| Crystal | Symmetry | System | Method | Surface energy per unit area [J m⁻²] |
|---|---|---|---|---|
| KIn2Sb2 | R-3m, rhombohedral | (10-11) surface plane | r2SCAN+rVV10 | 0.2 |
| Zr3NbN4 | Pm-3m | (100) surface | DFT-r2SCAN | 1.6 |
| CsPdH3 | Immm, orthorhombic | (114) surface plane | r2SCAN+rVV10 | 0.3 |
| BeSiO3 | Aem2, orthorhombic | (010) surface plane | DFT-r2SCAN | 1.3 |
| Sn3Sb4 | R-3m, rhombohedral | (0001) surface plane | r2SCAN+rVV10 | 0.5 |
| BeSi4S9 | P42/mnm | (101) surface | DFT-r2SCAN | 0.1 |
| GeIrSe | Pbca, orthorhombic | (001) surface plane | r2SCAN+rVV10 | 1.1 |
| ZnAs2 | I4122 | (110) surface | DFT-r2SCAN | 0.5 |